formula & symmetry & case & method & remark & equilibrium activation energy Q for diffusion via Zr vacancies in the Zr-rich limit, measured from its lowest-energy site [eV] & activation energy for Zr-vacancy-mediated diffusion at equilibrium under N-rich conditions, referenced to the most stable site [eV] \\
\hline
ZrN & Fm-3m & dissolved Mo, rich limits set by the pure elements or spontaneous vacancies, ignoring other compounds & optB86b-vdW on r2SCAN geometries & the same calculation in r2SCAN missed its lab check & 6.66 & 3.84 \\